DFT results

Q: What does PBE+D3(BJ) give for a two-dimensional (2D) nanosheet of WMoTe$_4$ (C2/m) (2-layer slab)?
A: The valence band maximum below the vacuum level is 4.65 eV.

Q: What does PBEsol0 give for the (11-20) face of SiGe (P3m1) (H-capped slab of thickness 7.9 Å)?
A: The valence band maximum below the vacuum level is 5.34 eV.

Q: What does DFT-PBEsol give for the (001) surface of InCl (Cmcm) (11.3 Å film)?
A: The valence band maximum below the vacuum level is 5.11 eV.

Task: estimate the DFT (LDA) result for the (110) face of chalcopyrite copper gallium selenide (I-42d) (5.9 Å thin film).
Answer: valence band maximum below the vacuum level 5.61 eV

Task: estimate the PBE0@PBE result for the (11-20) surface of GaAlN2 (P3m1) (6.3 Å film).
Answer: valence band maximum below the vacuum level 7.11 eV

Task: estimate the optB88-vdW result for a two-dimensional (2D) nanosheet of antimony oxysulfide (C2/m) (2-layer slab).
Answer: valence band maximum below the vacuum level 5.43 eV

Task: estimate the HSE06@PBE result for the (100) face of GaAlAs$_2$ (Pmn2$_1$) (4.0 Å thin film).
Answer: valence band maximum below the vacuum level 5.88 eV

Task: estimate the DFT-PBE result for the (100) face of InGaN$_2$ (Pmn2$_1$) (5.1 Å thin film).
Answer: valence band maximum below the vacuum level 5.28 eV